{"formula": "HfZr2S3Se3", "sg": "R3, #146", "case": "sheet, 1L", "xc": "PET-OMAD-S+D3(BJ) (machine-learned potential)", "energy of cleavage [J/m²]": 0.70}
{"formula": "VSnS2Se2", "sg": "P2/m, #10", "xc": "vdW-DF-C09", "atomic volume [Å3/atom]": 21.4}
{"formula": "Ti4FeNi", "sg": "Cmmm, #65", "xc": "r2SCAN+rVV10", "enthalpy of formation [eV/atom]": -0.18}
{"formula": "MgZn3O4", "sg": "C2/m, #12", "case": "nickel incorporated on the zinc sublattice (Ni_Zn) (site 2 of 2), x_Ni = 16.7%", "xc": "rMGGAC", "total spin magnetic moment of the cell [Bohr magnetons]": 2, "maximum atom-resolved spin moment [Bohr magnetons]": 1.734}